Calculated properties

Formula & Symmetry & Method & Average volume per atom [Å³/atom] \\
\hline
double perovskite Cs2AgAsCl6 & Fm-3m & PBEsol & 28 \\